Simulation summary

ordered Mg₀.₄Zn₀.₆S₀.₂Se₀.₈ (space group No. 1) by PBEsol => formation energy -0.90 eV/atom
scandium zinc cadmium silicide Sc₆Zn₂Cd₃Si (space group No. 38) by MACE-MPA-0 (machine-learned potential) => formation energy -0.36 eV/atom
zirconium tantalum tin selenide ZrTaSnSe₆ (space group No. 8), 2D sheet, 1-layer-thick film by r2SCAN (remark: doubtful: it includes the strain energy of another functional's geometry) => formation energy -0.92 eV/atom
Au₃Ag₂CuIn₂ intermetallic (space group No. 8) by HSE06 (remark: doubtful: it includes the strain energy of another functional's geometry) => formation energy 0.02 eV/atom
Nb5Ge (space group Cmmm) by HSE06 (remark: doubtful: it includes the strain energy of another functional's geometry) => formation energy -0.24 eV/atom
CePdAl₃ intermetallic (space group No. 107) by r²SCAN+D3(BJ) => formation energy -0.66 eV/atom
AgCsS₃Te (space group No. 14) by LDA (remark: doubtful: it includes the strain energy of another functional's geometry) => formation energy -0.48 eV/atom
TaRu intermetallic (space group No. 65) by PBEsol => formation energy -0.31 eV/atom
nickel hafnium arsenide NiHfAs₂ (space group No. 62) by HSE06 (remark: doubtful: it includes the strain energy of another functional's geometry) => formation energy -0.76 eV/atom
yttrium tin germanide Y₃SnGe₃ (space group No. 63) by r2SCAN => formation energy -0.88 eV/atom
CoGe₄La₄N₄Pd₃ (space group No. 121) by PBEsol => formation energy -0.98 eV/atom
Ag₂BeS₂SnTe₂ (space group No. 5) by PBEsol => formation energy -0.27 eV/atom
BiIn₆Sb₂Se₃ (space group No. 12) by LDA => formation energy -0.26 eV/atom
Sr2Pd6Sn (space group C2/m) by PBEsol => formation energy -0.56 eV/atom
BaScP (space group P4/nmm) by LDA (remark: doubtful: it includes the strain energy of another functional's geometry) => formation energy -1.00 eV/atom
Mg₅Zn intermetallic (space group No. 123) by PBEsol => formation energy -0.01 eV/atom
Cs2GeF2Cl4 (space group I4/mmm) by PBEsol => formation energy -1.92 eV/atom
BaIr intermetallic (space group No. 62) by PET-OMat-S (machine-learned potential) => formation energy -0.21 eV/atom
Ru₄CuAl₅ intermetallic (space group No. 83) by SevenNet-0 (machine-learned potential) => formation energy -0.67 eV/atom
TiNbAl₃Pt₃ intermetallic (space group No. 25) by r2SCAN => formation energy -0.71 eV/atom
Sc2IrPt (space group P4/mmm) by N12 (remark: doubtful: it includes the strain energy of another functional's geometry) => formation energy -1.04 eV/atom
ScZrNi₂ intermetallic (space group No. 225) by OFR2 (remark: doubtful: it includes the strain energy of another functional's geometry) => formation energy -0.42 eV/atom
Ta7Se12 (space group C2/m) by HSE06+D3(BJ) (remark: doubtful: it includes the strain energy of another functional's geometry) => formation energy -0.93 eV/atom
P₃PtTe₄Y₈ (space group No. 166) by LAK (remark: doubtful: it includes the strain energy of another functional's geometry) => formation energy -1.56 eV/atom
potassium strontium bromide KSrBr₃ (space group No. 63) by SevenNet-l3i5 (machine-learned potential) => formation energy -2.09 eV/atom
yttrium copper telluride Y₅CuTe₄ (space group No. 87) by PBEsol => formation energy -1.15 eV/atom
Pd3AgTe (space group P21/m) by r2SCAN => formation energy -0.21 eV/atom
CaLa₂Ni₂ intermetallic (space group No. 65) by MACE-MPA-0 (machine-learned potential) => formation energy -0.27 eV/atom
Sc3Au2CuZn3 (space group P-62m) by HSE06 (remark: doubtful: it includes the strain energy of another functional's geometry) => formation energy -0.56 eV/atom
ordered Ba₀.₅Sr₀.₅Al₂S₂Se₂ (space group No. 21) by r2SCAN => formation energy -1.61 eV/atom
Ca₄Ag₂Ga intermetallic (space group No. 166) by SevenNet-0 (machine-learned potential) => formation energy -0.34 eV/atom
Ca₂Pd₂Bi intermetallic (space group No. 15) by HSE06 (remark: doubtful: it includes the strain energy of another functional's geometry) => formation energy -0.87 eV/atom